Calculated properties

crystal	system	functional	remark	core-level In 3d binding-energy shift (relative to its element's mean in the defect-free film) [eV]
a-InGaZnO4 (cooling rate 3 K/ps)	In atom (neighbours O at 2.12, 2.12, 2.27, 2.40 and 2.46 Å; H at 1.75 Å; nearest metal In at 3.23 Å; 1.75 Å from the defect) at an O vacancy holding one H (charge -1; as H on metal; the missing O was bonded to 2 In and 1 Ga; nearest metals Ga at 1.5 Å, In at 1.8 Å, In at 2.3 Å, Zn at 3.1 Å and Zn at 3.2 Å)	r2SCAN ΔSCF	not checked against measurements; a learned potential made the glass; it may ionize in a larger cell; metals trap two of the electrons, and in HSE06 such forms are almost never as stable as charge +1; without the cell's charged background, about 0.2 eV higher per unit of positive charge	-0.58